DFT results

CsCNS (Pnma), +3.6% shear strain between [010] and [001]
functional: r2SCAN+rVV10
computed smallest valence-to-conduction band gap at the same k-point: 4.556 eV

orthorhombic Ga3PAsSb (Imm2)
functional: r2SCAN+rVV10
computed smallest valence-to-conduction band gap at the same k-point: 0.436 eV

tetragonal SrBaOS (P4/mmm)
functional: HSE06@PBE
computed smallest valence-to-conduction band gap at the same k-point: 3.343 eV

monoclinic Na2CO3 (C2/m), +2% biaxial strain in the (010) plane, other dimensions held
functional: revPBE
computed smallest valence-to-conduction band gap at the same k-point: 4.377 eV

MoWSe3Te, 2D slab
functional: HSE03
computed smallest valence-to-conduction band gap at the same k-point: 1.678 eV

rhombohedral LiNa3Cl3I (R3m), +2% biaxial strain in the (0001) plane, other dimensions held
functional: DFT (LDA)
computed smallest valence-to-conduction band gap at the same k-point: 2.755 eV

hexagonal Ga2SeS (P-6m2)
functional: DFT-HSE06
computed smallest valence-to-conduction band gap at the same k-point: 1.982 eV

cubic TiHfPb2O6 (Fm-3m)
functional: HSE03
computed smallest valence-to-conduction band gap at the same k-point: 3.775 eV

orthorhombic Zr3HfO8 (Amm2), +1.5% biaxial strain in the (001) plane
functional: HSE06@PBE
computed smallest valence-to-conduction band gap at the same k-point: 5.981 eV

rhombohedral HgMgS2 (R3m), -1.6% uniaxial strain along [11-20]
functional: HSE06@PBE
computed smallest valence-to-conduction band gap at the same k-point: 1.743 eV

cubic BaClI (F-43m)
functional: HSE06@PBE
computed smallest valence-to-conduction band gap at the same k-point: 5.618 eV

AgAlO2 (R3m), at 1.5 GPa
functional: HSE06@PBE
computed smallest valence-to-conduction band gap at the same k-point: 3.063 eV

Ag2TaNbO6 (R-3)
functional: DFT-HSE06
computed smallest valence-to-conduction band gap at the same k-point: 2.949 eV

monoclinic In8P3As5 (Pm), Pm order with 54% unlike pairs
functional: DFT-HSE06
computed smallest valence-to-conduction band gap at the same k-point: 0.744 eV

rutile TiO2 (P42/mnm), +2% uniaxial strain along [001]
functional: rSCAN
computed smallest valence-to-conduction band gap at the same k-point: 2.162 eV
expt.: unstrained TiO2 (rutile, P42/mnm): smallest direct gap 3.2 eV

tetragonal HfSnZr2O8 (I-42m)
functional: DFT-r2SCAN
computed smallest valence-to-conduction band gap at the same k-point: 4.516 eV

tetragonal ZnMg3O4 (P4/mmm)
functional: DFT-PBEsol
computed smallest valence-to-conduction band gap at the same k-point: 3.500 eV

tetragonal TaAlBa2O6 (P4/mmm)
functional: DFT-PBE
computed smallest valence-to-conduction band gap at the same k-point: 1.380 eV

tetragonal Ti2LaNaO6 (I-42m), +2.4% biaxial strain in the (001) plane, other dimensions held
functional: DFT-HSE06
computed smallest valence-to-conduction band gap at the same k-point: 3.398 eV

cubic IrLiCs2C6N6 (Fm-3m)
functional: HSE06@PBE
computed smallest valence-to-conduction band gap at the same k-point: 7.075 eV

C (Fd-3m)
functional: HSE06@PBE
computed smallest valence-to-conduction band gap at the same k-point: 6.925 eV
expt.: smallest direct gap 7.02 eV (diamond, single crystal, 295 K, reflectance)

monoclinic Pb2Ge3C5 (C2)
functional: DFT-PBE
computed smallest valence-to-conduction band gap at the same k-point: 0.936 eV

LiNbO2 (P63/mmc)
functional: HSE06@PBE
computed smallest valence-to-conduction band gap at the same k-point: 2.431 eV

rock salt RbBr (Fm-3m)
functional: HSE06@PBE
computed smallest valence-to-conduction band gap at the same k-point: 5.382 eV
expt.: band gap 7.2 eV (rock salt, mostly low-temperature values)

trigonal ZrHfS2Se2 (P-3m1)
functional: DFT (LDA)
remark: doubtful: the gap is so narrow that the bands may be crossed or inverted
computed smallest valence-to-conduction band gap at the same k-point: 0.692 eV

tetragonal HfZrPbSrO6 (I-4)
functional: HSE06@PBE
computed smallest valence-to-conduction band gap at the same k-point: 4.893 eV

orthorhombic ZrHf3O8 (Pmm2)
functional: HSE06@PBE
computed smallest valence-to-conduction band gap at the same k-point: 6.512 eV

trigonal MgPbSb4O12 (P-31m)
functional: rSCAN
computed smallest valence-to-conduction band gap at the same k-point: 3.056 eV

SrPbTi2O6 (P4/mmm), on the lattice of SrCaTi2O6
functional: HSE03
computed smallest valence-to-conduction band gap at the same k-point: 3.159 eV

orthorhombic AlB2N3 (Fmm2)
functional: DFT-HSE06
computed smallest valence-to-conduction band gap at the same k-point: 3.680 eV

rhombohedral Na3SbSeS3 (R3m)
functional: GW (G0W0 from PBE)
computed smallest valence-to-conduction band gap at the same k-point: 3.238 eV

tetragonal ScGaInN3 (I4mm)
functional: HSE03
computed smallest valence-to-conduction band gap at the same k-point: 1.498 eV